First-principles data

Nb2V3Al in R-3m, neutral Nb vacancy, 24-atom cell by r²SCAN+rVV10 -> near-Fermi-level density of states (DOS, window half-width ≈ 0.4 eV) 1.021 states/eV per atom
MnFe7Pt3Ni3 in P4mm, Zn substituting for Fe (site 6 of 7), 14.3% Zn by WC -> near-Fermi-level density of states (DOS, window half-width ≈ 0.4 eV) 0.844 states/eV per atom, degree of spin polarisation around EF -32.37 %, cell spin magnetic moment 22.39 Bohr magnetons, largest on-site spin moment 2.931 Bohr magnetons